First-principles data

Eu4Ge3Si (space group Pmm2) by r2SCAN => first-neighbor distance r(Ge–Si) 2.53 Å, distance between nearest germanium atoms 2.58 Å, first-neighbor distance r(Eu–Ge) 3.15 Å, first-neighbor distance r(Eu–Si) 3.16 Å
Al(NO3)(SeO4)·7H2O (space group P-1) by r2SCAN+rVV10 => first-neighbor distance r(H–O) 0.97 Å, first-neighbor distance r(N–O) 1.25 Å, first-neighbor distance r(Se–O) 1.65 Å, first-neighbor distance r(Al–O) 1.86 Å